Simulation summary

DFT (LDA) predicts that ZrMo2N3 (space group P6322) (-2.4% biaxial strain in the (11-20) plane) (remark: doubtful) has a total energy per atom referenced to zero strain of 23.71 meV per atom. DFT-PBE gives ZrTaSi4 (space group Pmma, no. 51) a DOS near E_F (about ±0.4 eV) of 0.389 states/eV per atom. rigid-ion Morse (force field) predicts that TiSi2O6 (space group C2, no. 5) (-3% biaxial strain in the (001) plane) has a total energy per atom referenced to zero strain of 5.705 meV per atom and an average of the two in-plane principal stresses (tension taken as positive) of -2.230 GPa. MACE-MPA-0+D3(BJ) (machine-learned potential) predicts that Al4PAsSb2 (space group Cm, no. 8) (-1% biaxial strain in the (100) plane) has a total energy per atom referenced to zero strain of 2.074 meV per atom and an average of the two in-plane principal stresses (tension taken as positive) of -1.361 GPa. DFT (LDA) gives CdZrO2Br2 (space group P4mm, no. 99) (at 2 GPa) a m_h* (harmonic average over directions) of 1.510 mₑ. DFT-r2SCAN gives WTiCSi (space group R3m) a volume of 13 Å³/atom. PET-OMAD-S (machine-learned potential) gives W2MoS9 (space group Cmmm) a volume of 27 Å³/atom. PBE+U gives Fe2ZrO5 (space group Cmcm, no. 63) a volume of 13 Å³/atom. DFT-PBEsol gives Al3PAsSb (space group Cm, no. 8) (remark: doubtful) an ε_s of 12. Stillinger-Weber (force field) gives Zn2SSe (space group P63mc, no. 186) a total energy minus that of the P3m1 configuration in which 38% of pairs are unlike of 1.104 meV per atom. DFT-PBE gives V6Cu2CO (space group P4/mmm, no. 123) (-1.5% biaxial strain in the (001) plane) a volume of 12 Å³/atom. r2SCAN+D3(BJ) gives SiC (space group P-6m2) a formation enthalpy of 1.1 eV atom⁻¹. Measurements on SiC (cubic, beta, F-43m) find a formation enthalpy of -65.3 kJ/mol (298.15 K). RPBE predicts that Co3RhAl4 (space group Im-3m, no. 229) (on the lattice of Ru3RhAl4) has a net magnetic moment μ of 0.0 Bohr magnetons per atom. DFT-PBE predicts that a sheet of Ge2SSe has a calculated E_g (direct) of 1.490 eV. GFN1-xTB (tight binding) predicts that Ti4NbN5 (space group C2/m) has a Hill-averaged shear modulus G_H of 122.2 GPa, a Young's modulus (Voigt–Reuss–Hill average) of 313.0 GPa, a Voigt-Reuss-Hill Poisson ratio ν_VRH of 0.281, a speed of sound (longitudinal, polycrystalline) of 7.637 km/s, an isotropic aggregate V_S of 4.215 km/s and a θ_D from elastic constants of 683.6 K. DFT-r2SCAN predicts that Au2CdGeO4 (space group P-3m1, no. 164) (on the lattice of Ag2CdGeO4) has a DOS near E_F (about ±0.2 eV) of 0.444 states/eV per atom. LDA+U predicts that FeSbO4 (space group Cmmm) (+2.4% uniaxial strain along [010]) has a net magnetic moment μ of 0.0 Bohr magnetons per atom. DFT-PBE gives MoSn3S8 (space group R-3m) (remark: not the ground state) a net magnetic moment μ of 0.2 Bohr magnetons per atom. MACE-MPA-0 (machine-learned potential) gives SnCd3Se2Te2 (space group C2/m, no. 12) (remark: without LO-TO splitting) a highest Γ-point phonon frequency of 131 1/cm. DFT-PBE gives Co2Pd2Si3Ge (space group Pm, no. 6) a volume of 14 Å³/atom. rev-vdW-DF2 gives CuWSe4 (space group P2/m) a D_calc of 7.412 g/cm³, a mean nearest-neighbour distance of 2.472 Å, a cell length a of 5.485 Å, a b-axis length of 3.440 Å, a unit cell dimension c of 6.690 Å and a conventional unit cell angle β of 91.68 degrees. PBE+D3(BJ) gives Mo3ReS8 (space group Imm2) (-1.5% biaxial strain in the (010) plane) a DOS near E_F (about ±0.4 eV) of 0.230 states/eV per atom, a total energy per atom referenced to zero strain of 5.882 meV per atom and an average of the two in-plane principal stresses (tension taken as positive) of -3.650 GPa. DFT (LDA) gives Ga2SeS (space group P-6m2, no. 187) a m_e* of 0.14 mₑ. SevenNet-0+D3(BJ) (machine-learned potential) predicts that CaInAs (space group P3m1) (remark: without LO-TO splitting) has a highest Γ-point phonon frequency of 179 1/cm.